Computed values

Compound, Space group, Case, Method, Remark, Result
gaseous PO(OMe)2, -, name: dimethoxooxophosphorus, ωB97X-D3(BJ), -, Hirshfeld charge on P 0.44 e; Hirshfeld charge of the lone O atom attached to the central P atom -0.38 e; Hirshfeld charge on each methoxy ligand -0.03 e; net Hirshfeld spin population at the P site 0.56; spin population (Hirshfeld) of the terminal oxygen attached to the central phosphorus 0.20; spin population on each methoxido ligand from Hirshfeld analysis 0.12
a-InGaZnO (In:Ga:Zn = 1:3:2), -, H on metal at interstitial H (charge -1), LAK on r2SCAN geometries, "such values missed their lab check, which had only other elements; a learned potential made the glass; some sites aren't minima in HSE06; some sites include a lasting rearrangement of the glass; most sites probably have a lower form", size of the quadrupole coupling C_Q of ²H (mean over the 8 sites where it's bonded to 1 In and 1 Zn) 0.055 MHz; size of the quadrupole coupling C_Q of ²H (mean over the 3 sites where it's bonded to 2 Zn) 0.071 MHz
transition state in the aqueous cleavage of the Ge-Ge bond of GeH(GeH3)(SiH3)-GeH3 (a cluster model of SiGe) by HF2⁻, -, "3 further explicit waters, etchant at 1 mol/L, direct path with no adduct; at this point: Ge-F forms, Ge-Ge breaks and H transfer", B3LYP-D4/C-PCM, -, "germanium–germanium separation along the bond to the leaving group 3.552 Å; magnitude of the imaginary frequency ν‡ 47 cm-1; germanium–fluorine separation along the forming bond 1.870 Å; ∠(forming bond, bond to LG) 177 °"
gas-phase dissociation WO2Me → W(O)Me + O, -, -, ωB97M-V//ωB97X-D3(BJ), not checked against measurements, BDE(0 K) 7.31 eV
a Si dangling bond (backed by two N and one O) near the interface of Si4O5N2 on Si(001), -, "4.1 Å into the amorphous Si4O5N2 from interface 1, total charge 0, reaction: Si-H + HF → Si-F + H2", r2SCAN+rVV10, one path at one site in one model; an end point may not be fully relaxed; not checked against measurements, E(initial) w.r.t. isolated passivated site (q = 0) + gas-phase HF -0.54 eV; energy of the separated products relative to the separated reactants -1.36 eV
a-SiO2 (4.1 OH/nm²), -, "reaction O-H* + SiMe2Cl2 → O-SiMe2Cl* + HCl (SiMe2Cl2 = dichlorodimethylsilane), cell footprint 1.45 nm², gas pressure set to 10 Pa", transition-state theory on HSE06-D3(BJ)//r2SCAN+rVV10, r2SCAN+rVV10 missed its lab check on sticking probabilities; one patch of a glass that a learned potential made; the adsorbed and transition states count from slightly different forms of the surface; the reference surface relaxed to a lower form; the slab has a lower form, Arrhenius activation energy of the reaction from the adsorbed state at 250 °C 1.14 eV; log10 of the forward rate constant from the adsorbed state (s⁻¹) at 250 °C 0.3
reaction RuCl* + H* → Ru* + HCl* on Ru/Si-terminated CsCl-type RuSi(110), -, -, harmonic transition-state theory on r2SCAN+rVV10//rev-vdW-DF2, the same calculation in rev-vdW-DF2 missed its lab check on barriers, "base-10 logarithm of the per-site forward rate constant in s⁻¹ at 200 °C and unit coverages -2.4; base-10 logarithm of the per-site forward rate constant in s⁻¹ at 300 °C and unit coverages 0.4; base-10 logarithm of the per-site forward rate constant in s⁻¹ at 400 °C and unit coverages 2.3; log₁₀(k_−1/s⁻¹), reverse step, per site with θ = 1 for each reacting adsorbate, T = 300 °C 12.5"
the transition state in the aqueous cleavage of the Si-Cl bond of Si(OH)3-Cl by water (helped by HF), -, "3 further explicit waters, etchant at 1 mol/L, direct path with no adduct; at this point: Si-O forms, Si-Cl breaks and 2 H transfers", B3LYP-D4/C-PCM, -, "distance between the central Si and the leaving Cl 2.140 Å; magnitude of the imaginary frequency ν‡ 188 cm-1; silicon–oxygen separation along the forming bond 2.318 Å; ∠(forming bond, bond to LG) 177 °"
adsorbate-free Ru(0001), -, "one impact of a neutral 35 eV Ar atom, at normal incidence, aiming point 0.1 Å from the center of the largest gap between surface atoms, line of incidence 1.46 and 1.58 Å from two surface Ru atoms, substrate at 0 K, depths relative to the highest substrate atom, positive into the substrate", r2SCAN molecular dynamics, "one trajectory, not a mean", projectile dNN (t = 1 fs) 4.14 Å; projectile dNN (t = 6 fs) 3.54 Å; projectile dNN (t = 11 fs) 2.96 Å; projectile dNN (t = 16.1 fs) 2.42 Å; projectile dNN (t = 21.3 fs) 1.95 Å; projectile dNN (t = 27.5 fs) 1.67 Å
gaseous Cu(OH)(Me-amd), -, "name: (N,N'-dimethylacetamidinato)(hydroxo)copper", ωB97M-V//ωB97X-D3(BJ), -, N 2p character of the excess-electron orbital in the rearranged anion 59 %; Cu 3d character of the excess-electron orbital in the rearranged anion 29 %; H 1s character of the excess-electron orbital in the rearranged anion 7 %; O 2p character of the excess-electron orbital in the rearranged anion 5 %; r.m.s. radius of the captured electron's orbital in the anion after structural rearrangement 2.0 Å
Al-terminated θ-CuAl2(001) slab with one Ge-for-Al substitution in its top atomic layer, -, -, rev-vdW-DF2, this method missed its lab check on pure metals, formation energy of substitutional Ge on the Al site (referenced to the elemental solids) 0.07 eV
gaseous GeH2(CO)⁺, -, "doublet, cation of: carbonyldihydridogermanium", ωB97X-D3(BJ), -, distance from central Ge to ligand H 1.527 Å; internuclear separation R(Ge–C) 2.088 Å; C–Ge–H valence angle 99 °; H–Ge–H interatomic angle 122 °
otherwise H-passivated Si(001)-2×1 surface, -, "reaction I* + H* → HI(g) (recombinative desorption) at facing atoms of two dimer rows (Si-I and Ge-H), A = 2.36 nm² per surface cell", RPBE//r2SCAN+rVV10, "not checked against measurements; a state with two lone dangling bonds may have a lower, spin-polarized form", reaction energy with products at infinite separation 2.49 eV
extra Si atom adsorbed on the terminating Si layer of ThSi2-type LaSi2(101), -, surface reconstruction not considered, PBEsol + transition-state theory with r2SCAN vibrations, "the same calculation in r2SCAN missed its lab check on pure metals' adatoms; its lowest form is Si vacancy plus 2 × Si adatom; a lower path may exist; another, rearranged cut of this plane is lower; this ideal face wouldn't be stable in equilibrium", decimal logarithm of the defect diffusivity in cm²/s for surface migration across [010] at 300 °C -16.4
"a-InGaZnO4 (low density, 4.75 g/cc)", -, "O atom (neighbours Ga at 1.80 Å (which has 4 O), Zn at 1.90 Å (4 O), Zn at 2.01 Å (4 O); 1.72 Å from the defect) at an O vacancy (charge +2; the missing O was bonded to 1 In, 1 Ga and 1 Zn; nearest metals Zn at 1.7 Å, In at 2.3 Å, Ga at 2.3 Å, Ga at 3.3 Å and Zn at 3.5 Å), broadening = 1 eV, energy calibrated to expt. ZnO peak", r2SCAN with half a core hole, such values missed their lab check; a learned potential made the glass, oxygen K-edge XAS onset (0.25 Mb cross-section threshold) 531.74 eV; normalized first moment of the O K-edge XAS spectrum over 528–548 eV 538.85 eV; E_peak of the O K-edge absorption (single peak) 535.1 eV
gas-phase dissociation SiCl3(NMe2) → SiCl3 + NMe2, -, -, r2SCAN-D4//ωB97X-D3(BJ), not checked against measurements, BDE(0 K) 3.77 eV
Mo, Im-3m, "Cu–vacancy pair moving on the Mo sublattice, path: the lowest for long-range travel", r²SCAN, -, migration barrier 1.42 eV
"slab model of the monoclinic HfO2 (-101) surface (P21/c, free-standing, 8 cation layers)", -, "under -3% biaxial strain, clean surfaces", r2SCAN+rVV10, not checked against measurements, "average Bader charge per cation in cation layer 1 from each surface, both sides averaged 2.59 e; average Bader charge per cation in cation layer 2 from each surface, both sides averaged 2.64 e; average Bader charge per cation in cation layer 3 from each surface, both sides averaged 2.64 e; average Bader charge per cation in cation layer 4 from each surface, both sides averaged 2.64 e"
Mo3Si, Pm-3n, Mo self-interstitial, r²SCAN, not checked against measurements; its lowest form is Mo on Si's site plus Si interstitial, effective defect formation energy in the stoichiometric compound at 300 °C 7.70 eV
In4Rb, I4/mmm, r2SCAN-relaxed structure, HSE06, -, average Fermi velocity 10.5 ×10⁵ m/s
ligand detachment step on RuAl(100) with Al termination (Ru(CH3C(CH2)CH3)Cl(CO)3* → RuCl(CO)3* + CH3C(CH2)CH3*), -, -, rev-vdW-DF2, "this method missed its lab check; only an estimate, as no saddle converged", reaction barrier measured from the adsorbed reactant 0.30 eV
β-Si3N4 (0001) with surface densities of 6.0 nm⁻² for NH2 and 6.0 nm⁻² for NH, -, "Ti atom (in C9H21O3Ti; bonded to 3 O, and to N of the surface) of the adsorbed product of the step N-H* + Ti(OiPr)4 → N-Ti(OiPr)3* + iPrOH, 0.67 nm⁻² coverage", r2SCAN+rVV10, the product may have lower forms, "min. Ti-O bond distance 1.80 Å; longest Ti–O bond length 1.83 Å; bond length between adsorbate Ti and surface N 1.89 Å; height along the surface normal, measured from the adsorbate-free slab's topmost heavy atom 1.8 Å"
"slab model of the monoclinic Hf0.5Zr0.5O2 (111) surface (P21/c, free-standing, 5 cation layers)", -, "layer-by-layer Hf/Zr alternation, 4 O-to-NH substitution(s) per surface in a 49 Å² cell", r2SCAN on r2SCAN+rVV10 geometries, not checked against measurements; sensitive to the arrangement of H, absolute difference in E_vac between the top and bottom surfaces 0.03 eV
TiSi2, Fddd, "vacancy-assisted In migration, Si-site substitutional–vacancy pair, vacancy also on the Si site, a shortest and c longest axis", optB86b-vdW on r2SCAN geometries, the same calculation in r2SCAN missed its lab check, activation energy for diffusion with a frozen-in vacancy concentration 0.42 eV
NiYSi3, Cmmm, "at the r2SCAN equilibrium geometry, lattice constants ordered a < c < b", r²SCAN, -, G/A (ballistic) across (001) 0.434 ×10¹⁵ S/m²; G/A (ballistic) across (100) 0.464 ×10¹⁵ S/m²; G/A (ballistic) across (010) 0.215 ×10¹⁵ S/m²; G/A (ballistic) across (110) 0.457 ×10¹⁵ S/m²; G/A (ballistic) across (101) 0.422 ×10¹⁵ S/m²; G/A (ballistic) across (011) 0.428 ×10¹⁵ S/m²
adsorbate-free Ta(110) surface, -, "ordered monolayer of the phosphonic acid C12H27O3P (R-PO(OH)2 → RPO3H* + ½ H2, R = dodecyl), 5.21 molecules/nm², 2 per cell", rev-vdW-DF2, -, number of gauche defects in the tails 0 per cell; average number of bonds anchoring the adsorbate to the surface 2.5 per molecule; average length of the bonds between the molecule's oxygen and surface tantalum 2.22 Å
β-SiC, -, "Se replacing C, 1×10²⁰ cm⁻³ of defects in the +2 charge state, neglecting phonon-carrier scattering", HSE06 (partly with r2SCAN force constants) + T-matrix and Boltzmann transport, the same calculation in r2SCAN missed its lab check on dopants that give free carriers; the defect's scattering is probably a little low; may not be converged in the phonon mesh, relative lowering of the 300 K lattice thermal conductivity 59 %; defect contribution to the thermal resistivity at 300 K 2.7 m K/kW
"HNMe2 adsorbed on TiN(111), with a full layer of NH in the places of the next N", -, 1.08 intact molecules per nm², r2SCAN+rVV10, an idealized termination, "surface preparation energy (distortion to the adsorption geometry) 0.04 eV; ΔE_def of the adsorbate 0.00 eV; interaction term of the adsorption energy, with adsorbate and surface in their deformed geometries -0.47 eV; non-local van der Waals contribution to the adsorption energy -0.25 eV"
zero-bias junction of w-GaN(0001) with N-terminated NbN(111) on both sides, -, "thickness 8 cation planes, B1-NbN strained in plane to the ferroelectric, atomically sharp interfaces, monodomain", RPBE on r2SCAN+rVV10 geometries, not checked against measurements, out-of-plane electric field E_film (negative if opposed to the polarization P) -2.0 MV/cm
diamond cubic Si, Fd-3m, "interstitial Ag, charge +1, atom: Si with 4 Si at 2.33 to 2.44 Å and 1 Ag at 2.50 Å, 2.5 Å from the defect", PBEsol ΔSCF on r2SCAN geometries, such values missed their lab check; one k-point can split like atoms by about 0.3 eV; the frozen core may make Si's shifts 10 to 20% too large, ΔBE(Si 2p) vs. defect-free bulk 0.51 eV
Ti3AlC(001)–amorphous HfO2–Ti3AlC(001) junction, -, model's 2 Al atoms bonded to eight Ti and two Hf in the electrode in a stack, PBEsol on r2SCAN geometries, atoms' shifts narrowly missed their lab check; one small model of the interface; the stack's own moments are left out; the frozen core made Al's shifts 12% off in test molecules, "average initial-state Al 2p core-electron binding energy shift (ΔCEBE) from the mean line in the electrode interior 0.00 eV; minimum initial-state contribution to the Al 2p binding-energy shift, measured from the mean line inside the electrode -0.06 eV; highest initial-state Al 2p chemical shift referenced to the mean peak position inside the electrode 0.06 eV"
gaseous ZrMe4, -, -, PBE0-D3(BJ), -, "Zr-C bond distance, center to ligand 2.215 Å; IAO atomic charge at the Zr center 1.52 e; atoms-in-molecules (AIM) charge of the central Zr atom 2.23 e"